[r2SCAN on HSE06 geometries] 4H-silicon carbide, B–Mg complex (BSi–MgSi), 4H polytype, charge +1, spin 1, on the quasi-cubic site of Si and the quasi-cubic site of Si, about C1 symmetry, nucleus: Si with 4 C at 1.85 to 1.88 Å, 1.85 Å from the atom with the most spin (remark: the isotropic part lacks core polarization): ²⁹Si isotropic hyperfine coupling constant = 13.3 MHz, ²⁹Si anisotropic HFCC A_aniso (A∥ = A_iso + 2A_aniso) = 0.34 MHz
[PBEsol on HSE06 geometries] diamond cubic silicon in Fd3̄m, Au–S complex (AuSi–SSi), charge +1, spin 1, about C3v symmetry, nucleus: Si with 4 Si at 2.35 to 2.36 Å, 7.7 Å from the atom with the most spin, mean of 6 alike (remark: the ground state is unsure; the isotropic part lacks core polarization): ²⁹Si isotropic hyperfine coupling constant = -3.53 MHz, ²⁹Si anisotropic HFCC A_aniso (A∥ = A_iso + 2A_aniso) = -1.19 MHz